Simulation summary

InGaZnO₄ (amorphous), O atom (bonded to 2 In and 1 Zn at 1.93 to 2.12 Å), non-defective cell, melt-quench realization 2
functional: HSE06 on r2SCAN geometries
remark: such values missed their lab check; a learned potential made the glass
C_Q (e²qQ/h) of ¹⁷O: 5.43 MHz